DFT results

r2SCAN predicts that Mn substituting for Ru at the metastable form of the coincidence interface of RuAl(110) with O-terminated α-quartz SiO2(0001) (solute at an Ru site, 0.6 Å from the interface plane, 1.26 nm² of interface per solute atom, matching 10:6 surface unit cells, rotated 0°, SiO₂ at 1.1% and -1% strain) (remark: not checked against measurements; an idealized interface, with no sites tried inside the SiO2; the partner has distorted; the clean interface may be only metastable; the host has moments that may be an artifact; the interface was relaxed in a higher electronic state) has an energy change on moving the solute from a substitutional site in bulk RuAl to the segregation site of -1.05 eV.
RPBE predicts that silicon atom replacing aluminum at the Σ3 [1-10](111) symmetric tilt grain boundary in RuAl of CsCl type (A = 0.62 nm² per solute) (remark: not checked against measurements) has a segregation energy at the most stable site, relative to a substitutional site in bulk RuAl (negative = favorable segregation) of 0.05 eV.
r2SCAN gives Al substituting for Ru at the coincidence interface of RuAl(110) with Ti-terminated TiN(111) (one antisite atom per 1.64 nm², matched at 13:21 surface cells, rotated by 11.3°, TiN strained by 1.7% and -1.2%) (remark: not checked against measurements; an idealized interface, with no sites tried inside the TiN) a segregation energy at the most stable site, relative to a substitutional site in bulk RuAl (negative = favorable segregation) of -0.10 eV.